At the rev-vdW-DF2 level, HI adsorbed on the I-precovered (6.0 nm⁻²), Al/Sc-terminated Al₃Sc(111) surface (A = 1.16 nm²) shows an iodine–hydrogen bond length in the adsorbate of 1.65 angstrom.